Calculated properties

We ran r2SCAN meta-GGA on the (103) surface of Ti2MoAu (space group P4/mmm) and found that its vacuum work function is 4.2 eV. We ran Boltzmann equation in r2SCAN on ordered Sr₀.₅Ca₀.₅P (space group P6̄2m) and found that its proportion of κ_L due to wave-like phonon tunnelling at room temperature (Boltzmann equation, r2SCAN) is 4.00 %, its lattice thermal conductivity anisotropy ratio κ_max/κ_min at room temperature (BTE, r2SCAN) is 1.09, its r2SCAN BTE phonon thermal conductivity κ_ph in the direction of poorest heat conduction at room temperature is 5.10 W m-1 K-1, its mean fractional phonon linewidth at room temperature from r²SCAN Boltzmann transport calculations is 1.50 %, its average κ_L at room temperature (BTE, r2SCAN) is 5.25 W m-1 K-1 and its average lattice thermal conductivity at room temperature for a grain size of 20 nm (r2SCAN) is 2.19 W m-1 K-1. When CaPb₃Te₄ (space group Cmmm) is calculated with HSE06 hybrid DFT, the calculated bandgap is 1.3 eV. When Hf₂ZnAl₃ (space group R3̄m) is calculated with r2SCAN meta-GGA, the incompressibility is 128 GPa. We ran phonons alone in r2SCAN, at 300 K on Tm₃InO (space group Pm3̄m) and found that its r2SCAN electron mean free path at room temperature, including any spin-orbit correction is 4.7 nm and its resistivity due to electron-phonon scattering at room temperature is 31.65 uOhm cm. We ran r2SCAN meta-GGA on DyTaN₂(012) surface (space group Pnma) and found that its surface energy per unit area is 1.9 J/m2. When Hf₃Se₂ (space group I4/mmm) is calculated with r2SCAN+D4 (remark: with spin-orbit coupling), the energy relative to the most stable decomposition products is 31 meV/atom. When ThHf₄N₆ (space group Cmcm) is calculated with r2SCAN+rVV10, the G is 135 GPa and the modulus of elasticity is 341 GPa. When ordered Ga₀.₅Al₀.₅Sb (space group P4̄m2) is calculated with r2SCAN+rVV10 with the gap of HSE06, with independent particles, the Im(ñ) of the film at 193 nm is 2.58 and the film refractive index at 193 nm is 0.96. When BaAu₂SiS₄ (space group I222) is calculated with r2SCAN+rVV10 (remark: with spin-orbit coupling), the energy relative to the most stable decomposition products is 41 meV/atom. We ran r2SCAN meta-GGA on Na6OTe2 (space group Fm-3m) and found that its volume per atom is 25 Å³/atom. When TiNb₅C₅ (space group C2/m) is calculated with phonons alone in r2SCAN, at 300 K, the r2SCAN electron mean free path at room temperature, including any spin-orbit correction is 5.0 nm and the resistivity due to electron-phonon scattering at room temperature is 38.67 uOhm cm.